DFT results

MoVN2 in P-3m1 by PBE => energy of formation -0.8 eV per atom
ordered Ta0.75Nb0.25C in Cmmm by WC (remark: doubtful: it includes the strain energy of another functional's geometry) => energy of formation -0.7 eV per atom
rock-salt LiCl in Fm-3m by SCAN => energy of formation -2.1 eV per atom [observed: formation enthalpy -408.8 kJ/mol (cubic, 298 K)]
HgPb2Se3 in Immm by PET-OMat-S (machine-learned potential) => energy of formation -0.4 eV per atom
GeBi2Se2Te2 in I-4m2 by PBEsol => energy of formation -0.1 eV per atom
RhSe2 in P63/mmc by PET-OMAD-S (machine-learned potential) (remark: doubtful: it includes the strain energy of another functional's geometry) => energy of formation -0.2 eV per atom
ordered Mg0.5Zn0.5O in P3m1 by SCAN (remark: doubtful: it includes the strain energy of another functional's geometry) => energy of formation -2.3 eV per atom
PdSe in P63/mmc by PBEsol => energy of formation -0.3 eV per atom
NbHfCN in P4/mmm by PBE (remark: doubtful: it includes the strain energy of another functional's geometry) => energy of formation -1.1 eV per atom
NiCo2 in I4/mcm by PBEsol => energy of formation 0.2 eV per atom
IrLaSi3 in I4mm by PBEsol (remark: doubtful: it includes the strain energy of another functional's geometry) => energy of formation -0.9 eV per atom
cinnabar (HgS) in P3221 by PBE+D3(BJ) => energy of formation -0.2 eV per atom [observed: formation enthalpy -58.2 kJ/mol (298 K, red form)]
ordered Ge0.625Si0.375 in P3m1 by PBE (remark: doubtful: it includes the strain energy of another functional's geometry) => energy of formation 0.0 eV per atom
ordered Hf0.5Ti0.5Ge in Pmma by TPSS (remark: doubtful: it includes the strain energy of another functional's geometry) => energy of formation -0.5 eV per atom
CuCoLa2Sb4 in P-4m2 by revPBE (remark: doubtful) => energy of formation -0.6 eV per atom
HfMoSi2C4 in P3m1 by PBE => energy of formation 0.1 eV per atom
ordered Ba0.5Ca0.5SnO3 in P4/mmm by SevenNet-l3i5 (machine-learned potential) => energy of formation -2.1 eV per atom
Sr2AlTaO6 in P4/mmm by PBEsol => energy of formation -3.1 eV per atom
Ti4C3N in Pm-3m by PBEsol => energy of formation -1.2 eV per atom
NbHf2TiO8 in Cmm2 by LDA => energy of formation -3.5 eV per atom
Zn2MgO3 in P3m1 by r2SCAN => energy of formation -2.1 eV per atom
PbSnSi2O8 in Pm by TPSS (remark: doubtful: it includes the strain energy of another functional's geometry) => energy of formation -1.8 eV per atom
MoTa2N3 in P-6 by MS2 (remark: doubtful: it includes the strain energy of another functional's geometry) => energy of formation -0.8 eV per atom
Ni3PdGe2Si2 in Pm by MACE-MPA-0 (machine-learned potential) => energy of formation -0.4 eV per atom